Calculated properties

B3LYP-D4/C-PCM run on the first transition state in the aqueous cleavage of the Si-Si bond of Si(SiH3)(OH)2-SiH3 (a cluster model of silicon) by water, 1 further explicit water, in pure water, associative path; at this point: Si-O forms and 2 H transfers finished: distance between the central Si and the leaving Si = 2.358 Å, imaginary frequency magnitude = 640 cm-1, silicon–oxygen separation along the forming bond = 1.871 Å, forming bond–leaving group bond angle = 89 degrees
B3LYP-D4/C-PCM run on first intermediate (INT1) of the HF2⁻-induced Si-Si bond cleavage in Si(OH)3-SiH(SiH3)2 (silicon cluster model) in water, 3 further explicit waters, etchant at 1 mol/L, associative path; at this point: adduct finished: distance between the central Si and the leaving Si = 2.361 Å, new Si–F bond length = 1.765 Å, angle θ between the newly formed bond and the bond to the leaving group (LG) = 88 degrees
B3LYP-D4/C-PCM run on TS2 of Si–Si bond oxidation by H2O2(aq), Si(OH)3–SiH(SiH3)2 silicon model cluster, 3 further explicit waters, etchant at 1 mol/L, multistep oxidation; at this point: H transfer finished: distance between the central Si and the leaving Si = 2.368 Å, imaginary frequency magnitude = 450 cm-1
B3LYP-D4/C-PCM run on the second transition state in the aqueous oxidation of the Si-Si bond of Si(SiH3)2F-SiH3 (a cluster model of silicon) by H2SO5, 3 further explicit waters, etchant at 1 mol/L, its parts already together, multistep oxidation; at this point: Si-O forms, Si-Si breaks, O-O breaks and H transfer finished: distance between the central Si and the leaving Si = 2.416 Å, imaginary frequency magnitude = 445 cm-1
B3LYP-D4/C-PCM run on the first intermediate in the aqueous cleavage of the Si-Si bond of Si(OH)3-SiH2F (a cluster model of silicon) by HF2⁻, 3 further explicit waters, etchant at 1 mol/L, associative path; at this point: adduct finished: distance between the central Si and the leaving Si = 2.338 Å, new Si–F bond length = 1.819 Å, angle θ between the newly formed bond and the bond to the leaving group (LG) = 80 degrees
B3LYP-D4/C-PCM run on the second intermediate in the aqueous cleavage of the Si-Si bond of Si(OH)3-SiH2F (a cluster model of silicon) by HF, 3 further explicit waters, etchant at 1 mol/L, associative path; at this point: with the bond broken and a new group on the center finished: distance between the central Si and the leaving Si = 4.225 Å, new Si–F bond length = 1.612 Å, angle θ between the newly formed bond and the bond to the leaving group (LG) = 139 degrees
B3LYP-D4/C-PCM run on intermediate in the aqueous oxidation of the Si-Si bond of SiH2(OH)-SiH3 (a cluster model of silicon) by peracetic acid with HF, 3 further explicit waters, etchant at 1 mol/L, its parts already together, multistep oxidation; at this point: adduct finished: distance between the central Si and the leaving Si = 2.364 Å
B3LYP-D4/C-PCM run on intermediate in the aqueous cleavage of the Si-Si bond of SiH(OSiH3)2-SiH3 (a cluster model of silicon's native oxide) by HF with H3O⁺, 3 further explicit waters, etchant at 1 mol/L, its parts already together, associative path; at this point: adduct finished: distance between the central Si and the leaving Si = 2.348 Å, new Si–F bond length = 1.901 Å, angle θ between the newly formed bond and the bond to the leaving group (LG) = 84 degrees
B3LYP-D4/C-PCM run on the second transition state in the aqueous cleavage of the Si-Si bond of SiH(SiH3)2-SiH3 (a cluster model of silicon) by HF, 4 further explicit waters, etchant at 1 mol/L, associative path; at this point: Si-Si breaks and H transfer finished: distance between the central Si and the leaving Si = 3.535 Å, imaginary frequency magnitude = 627 cm-1
B3LYP-D4/C-PCM run on the second transition state in the aqueous cleavage of the Si-Si bond of Si(SiH3)(OH)2-SiH3 (a cluster model of silicon) by F⁻, 4 further explicit waters, etchant at 1 mol/L, associative path; at this point: Si-Si breaks finished: distance between the central Si and the leaving Si = 3.254 Å, imaginary frequency magnitude = 65 cm-1
B3LYP-D4/C-PCM run on SiH2(SiH3)-SiH3 + HO2⁻ intermediate of aqueous Si-Si bond oxidation (cluster model of silicon), 2 further explicit waters, etchant at 1 mol/L, multistep oxidation; at this point: with the bond whole finished: distance between the central Si and the leaving Si = 2.374 Å
B3LYP-D4/C-PCM run on SiF3–Si(SiH3)(GeH3)2 molecule in water, reactant state, dash marks the bond to be attacked finished: distance between the central Si and the leaving Si = 2.312 Å
B3LYP-D4/C-PCM run on second transition state in the aqueous oxidation of the Si-Si bond of SiH(OSiH3)2-SiH3 (a cluster model of silicon's native oxide) by H2O2 with NH3, 3 further explicit waters, etchant at 1 mol/L, its parts already together, multistep oxidation; at this point: Si-O forms, Si-Si breaks, O-O breaks and H transfer finished: distance between the central Si and the leaving Si = 2.443 Å, imaginary frequency magnitude = 461 cm-1
B3LYP-D4/C-PCM run on the first intermediate in the aqueous cleavage of the Si-Si bond of SiH(SiH3)2-SiH3 (a cluster model of silicon) by HF2⁻, 2 further explicit waters, etchant at 1 mol/L, associative path; at this point: adduct finished: distance between the central Si and the leaving Si = 2.480 Å, new Si–F bond length = 1.901 Å, angle θ between the newly formed bond and the bond to the leaving group (LG) = 176 degrees
ωB97X-D3(BJ) run on gas-phase addition MoO2(acac)2 + Si2H6 → MoO(SiH3O)(SiH3)(acac)2, acac: acetylacetonate (remark: a species has a lower, rearranged form) finished: Si–Si distance of the broken bond in the product = 5.59 Å, Mayer bond index of the former Si–Si bond in the product = 0.00, Mo–Si internuclear separation for the product's new bond = 2.53 Å, Mayer bond order (MBO) of the newly formed Mo–Si bond in the product = 0.85, Si–O internuclear separation for the product's new bond = 1.61 Å, Mayer bond order (MBO) of the newly formed Si–O bond in the product = 1.20
B3LYP-D4/C-PCM run on second transition state in the aqueous oxidation of the Si-Si bond of SiH-Si at a corner of a ten-atom cage cut from silicon and capped with H, as on a (111) face (a cluster model of silicon) by peracetic acid with HF, 3 further explicit waters, etchant at 1 mol/L, its parts already together, multistep oxidation; at this point: Si-O forms, Si-Si breaks, O-O breaks and H transfer finished: distance between the central Si and the leaving Si = 2.414 Å, imaginary frequency magnitude = 402 cm-1
B3LYP-D4/C-PCM run on first intermediate (INT1) of the F⁻-induced Si-Si bond cleavage in Si(SiH3)(OH)2-SiH3 (silicon cluster model) in water, no further explicit waters, etchant at 1 mol/L, associative path; at this point: adduct finished: distance between the central Si and the leaving Si = 2.378 Å, new Si–F bond length = 1.794 Å, angle θ between the newly formed bond and the bond to the leaving group (LG) = 86 degrees
B3LYP-D4/C-PCM run on second intermediate in the aqueous oxidation of the Si-Si bond of Si(OH)3-SiH2PH2 (a cluster model of phosphorus-doped silicon) by peracetic acid, 3 further explicit waters, etchant at 1 mol/L, multistep oxidation; at this point: adduct finished: distance between the central Si and the leaving Si = 2.360 Å
B3LYP-D4/C-PCM run on second transition state in the aqueous oxidation of the Si-Si bond of Si(OH)3-SiH2CH3 (a cluster model of carbon-doped silicon) by H2O2, 3 further explicit waters, etchant at 1 mol/L, multistep oxidation; at this point: Si-O forms, Si-Si breaks, O-O breaks and H transfer finished: distance between the central Si and the leaving Si = 2.451 Å, imaginary frequency magnitude = 464 cm-1
B3LYP-D4/C-PCM run on the first intermediate in the aqueous oxidation of the Si-Si bond of SiH(OH)2-SiH3 (a cluster model of silicon) by peracetic acid with HF, 3 further explicit waters, etchant at 1 mol/L, its parts already together, multistep oxidation; at this point: adduct finished: distance between the central Si and the leaving Si = 2.374 Å
B3LYP-D4/C-PCM run on fourth transition state in the aqueous cleavage of the Si-Si bond of SiF3-SiH2F (a cluster model of silicon) by F⁻, 3 further explicit waters, etchant at 1 mol/L, associative path; at this point: 2 H transfers finished: distance between the central Si and the leaving Si = 5.370 Å, imaginary frequency magnitude = 744 cm-1
B3LYP-D4/C-PCM run on transition state in the aqueous oxidation of the Si-Si bond of SiH2F-SiH3 (a cluster model of silicon) by H2O2 with HF, 3 further explicit waters, etchant at 1 mol/L, its parts already together, one-step oxidation; at this point: 3 Si-O bonds form, Si-Si breaks, O-O breaks and 4 H transfers finished: distance between the central Si and the leaving Si = 2.427 Å, imaginary frequency magnitude = 440 cm-1
ωB97X-D3(BJ) run on the reactant complex of the gas-phase reaction Mo(MeCp)(CO)(NO) + Si(OH)3(Si(OH)3) → Mo(Si(OH)3)2(MeCp)(CO)(NO), singlet; second reactant: a molecular model of an oxygen vacancy, which is an Si-Si bond; surface modeled: silica finished: scissile Si–Si bond distance = 2.32 Å, Mayer bond order of the silicon–silicon bond that breaks during the reaction = 0.88, Mo–Si bond length (shorter bond formed by the reaction) = 3.32 Å, molybdenum–silicon Mayer bond order for the shorter bond formed during the reaction = 0.02, Mo···Si separation for the longer bond made in the reaction = 4.13 Å, Mayer bond order (MBO) of the longer Mo–Si bond made in the reaction = 0.00
B3LYP-D4/C-PCM run on second transition state in the aqueous oxidation of the Si-Si bond of SiH(OH)-Si on an edge of a ten-atom cage cut from silicon and capped with H, as on a (100) face (a cluster model of silicon) by H2O2 with F⁻, 3 further explicit waters, etchant at 1 mol/L, its parts already together, multistep oxidation; at this point: Si-O forms, Si-Si breaks, O-O breaks and 2 H transfers finished: distance between the central Si and the leaving Si = 2.506 Å, imaginary frequency magnitude = 362 cm-1